Computed values

first intermediate in the aqueous cleavage of the Si-O bond of SiF3-OAl(OH)2(H2O) (a cluster model of a silicate of Al) by OH⁻, 3 further explicit waters, etchant at 1 mol/L, associative path; at this point: adduct by ωB97M-V/SMD//B3LYP-D4 -> WBI(Si–O_leaving) 0.81, intrinsic atomic orbital (IAO) charge on the Si center 2.02 e, leaving O atom charge (IAO) -1.08 e
the first intermediate in the aqueous cleavage of the Si-O bond of Si(C6H5)(OH)2-OSiH3 (a cluster model of a low-k film or a silane's monolayer) by H3PO4, 3 further explicit waters, etchant at 1 mol/L, associative path; at this point: adduct by ωB97M-V/SMD//B3LYP-D4 -> WBI(Si–O_leaving) 0.58, intrinsic atomic orbital (IAO) charge on the Si center 1.78 e, leaving O atom charge (IAO) -1.04 e
first transition state in the aqueous cleavage of the Si-O bond of Si(OSi(OH)3)2(OH)-OSi(OH)3 (a cluster model of SiO2) by H3PO4, 3 further explicit waters, etchant at 1 mol/L, associative path; at this point: Si-O forms by ωB97M-V/SMD//B3LYP-D4 -> WBI(Si–O_leaving) 0.68, intrinsic atomic orbital (IAO) charge on the Si center 1.91 e, leaving O atom charge (IAO) -1.01 e, Wiberg bond order (WBO) of the forming silicon–oxygen bond 0.22
the second transition state in the aqueous cleavage of the Si-O bond of SiF3-OAl(OH)3⁻ (a cluster model of a silicate of Al) by H3PO4, 3 further explicit waters, etchant at 1 mol/L, associative path; at this point: H transfer by ωB97M-V/SMD//B3LYP-D4 -> WBI(Si–O_leaving) 0.66, intrinsic atomic orbital (IAO) charge on the Si center 2.02 e, leaving O atom charge (IAO) -0.97 e
first transition state in the aqueous cleavage of the Si-O bond of Si(CH3)(OH)2-OSiH3 (a cluster model of a low-k organosilicate) by water, 2 further explicit waters, in pure water, associative path; at this point: Si-O forms and 2 H transfers by ωB97M-V/SMD//B3LYP-D4 -> WBI(Si–O_leaving) 0.52, intrinsic atomic orbital (IAO) charge on the Si center 1.78 e, leaving O atom charge (IAO) -1.04 e, Wiberg bond order (WBO) of the forming silicon–oxygen bond 0.51
first transition state in the aqueous cleavage of the Si-O bond of Si(OH)3-OB(OH)3⁻ (a cluster model of borosilicate glass) by HF2⁻ with NH4⁺, 3 further explicit waters, etchant at 1 mol/L, its parts already together, associative path; at this point: Si-F forms by ωB97M-V/SMD//B3LYP-D4 -> WBI(Si–O_leaving) 0.74, intrinsic atomic orbital (IAO) charge on the Si center 1.91 e, leaving O atom charge (IAO) -0.90 e, Wiberg bond order (WBO) of the forming silicon–fluorine bond 0.20
the first transition state in the aqueous cleavage of the Si-O bond of Si(OSiH3)2(O⁻)-OSiH3 (a cluster model of SiO2 in an alkali) by water, 3 further explicit waters, in pure water, associative path; at this point: Si-O forms and H transfer by ωB97M-V/SMD//B3LYP-D4 -> WBI(Si–O_leaving) 0.64, intrinsic atomic orbital (IAO) charge on the Si center 1.90 e, leaving O atom charge (IAO) -1.03 e, Wiberg bond order (WBO) of the forming silicon–oxygen bond 0.19
the second intermediate in the aqueous cleavage of the Si-O bond of Si(OH)3-OGe(OH)3 (a cluster model of SiGe's oxide) by H2F3⁻, 3 further explicit waters, etchant at 1 mol/L, associative path; at this point: adduct by ωB97M-V/SMD//B3LYP-D4 -> WBI(Si–O_leaving) 0.41, intrinsic atomic orbital (IAO) charge on the Si center 1.93 e, leaving O atom charge (IAO) -0.82 e, WBI(Si–F, new bond) 0.52
the second transition state in the aqueous cleavage of the Si-O bond of SiF3-OSi(OH)3 (a cluster model of SiO2) by HF2⁻, 2 further explicit waters, etchant at 1 mol/L, associative path; at this point: Si-F forms and H transfer by ωB97M-V/SMD//B3LYP-D4 -> WBI(Si–O_leaving) 0.62, intrinsic atomic orbital (IAO) charge on the Si center 2.01 e, leaving O atom charge (IAO) -1.03 e, Wiberg bond order (WBO) of the forming silicon–fluorine bond 0.16
first transition state of H2F3⁻-driven Si-O bond cleavage in water for Si(OSiH3)(CH3)2-OSiH3, a cluster representing low-k organosilicate glass (OSG), 3 further explicit waters, etchant at 1 mol/L, associative path; at this point: Si-F forms and 2 H transfers by ωB97M-V/SMD//B3LYP-D4 -> WBI(Si–O_leaving) 0.51, intrinsic atomic orbital (IAO) charge on the Si center 1.68 e, leaving O atom charge (IAO) -0.94 e, Wiberg bond order (WBO) of the forming silicon–fluorine bond 0.21
fourth intermediate in the aqueous cleavage of the Si-O bond of SiF3-OSi(NH2)3 (a cluster model of silicon oxynitride) by H3PO4, 3 further explicit waters, etchant at 1 mol/L, associative path; at this point: adduct by ωB97M-V/SMD//B3LYP-D4 -> WBI(Si–O_leaving) 0.34, intrinsic atomic orbital (IAO) charge on the Si center 1.95 e, leaving O atom charge (IAO) -0.85 e
the second transition state in the aqueous cleavage of the Si-O bond of Si(CH3)(OH)2-OSiH3 (a cluster model of a low-k organosilicate) by OH⁻, 4 further explicit waters, etchant at 1 mol/L, associative path; at this point: Si-O breaks by ωB97M-V/SMD//B3LYP-D4 -> WBI(Si–O_leaving) 0.22, intrinsic atomic orbital (IAO) charge on the Si center 1.79 e, leaving O atom charge (IAO) -1.06 e